| Formula | System | Theory | Remark | Quadrupole coupling C_Q of ¹⁷O [MHz] | Field-gradient asymmetry η |
|---|---|---|---|---|---|
| a-InGaZnO<sub>4</sub> (cooling rate 270 K/ps) | O atom (bonded to 2 Ga and 2 Zn; 3.21 Å from the defect) at an O vacancy holding one H (charge +1; as H on metal; the missing O was bonded to 2 In and 2 Zn; nearest metals Zn at 1.8 Å, Zn at 1.8 Å, In at 2.6 Å, In at 2.7 Å and Ga at 2.8 Å) | r2SCAN meta-GGA | such values missed their lab check; a learned potential made the glass | -2.28 | 0.46 |